DFT results

When a C atom (in C6H5S; bonded to H and 2 C) of reacted PhSH (split into C6H5S (on Ru) and H (on Ru)) on clean Ru(0001) surface (coverage 0.99 per nm²) is calculated with PBEsol ΔSCF on r2SCAN+rVV10 geometries (remark: its lab check passed, but had no case like this; other products may be lower), the core-level C 1s binding energy (from the Fermi level, calibrated to one measured line) is 284.61 eV.